First-principles data

otherwise clean Si (001)-2×1 surface with −1.5% in-plane lattice strain, reaction BH2* → BH* + H* (decomposition of an adsorbed fragment; the group's H moves to a surface Si atom that is three or more bonds from its site, and its B atom bonds to a surface Si atom that is two bonds from its site) at the two atoms of one dimer (Si-BH2 and Si-H), in-plane supercell area 2.29 nm² by RPBE//r²SCAN+rVV10 (remark: r2SCAN+rVV10 missed its lab check on barriers; a lower path may exist; a state with two lone dangling bonds may have a lower, spin-polarized form; the surface rearranged as it relaxed) => activation energy relative to the initial point of the path 1.78 eV, Ea,rev 1.99 eV
α-cristobalite SiO2(101) with 4.9 single silanols per nm², reaction O-H* + Hf(MeCp)2Me(OMe) → O-Hf(MeCp)2Me* + MeOH (first ligand exchange), 1.63 nm² cell by ωB97M-V//r²SCAN+rVV10 (remark: r2SCAN+rVV10 missed its lab check on barriers) => Ea from the adsorbed state 0.45 eV, ETS relative to separated reactants -0.73 eV, barrier for the back reaction of the adsorbed products 0.77 eV, overall reaction barrier, maximum energy rise from any state to a subsequent state, including product desorption 0.69 eV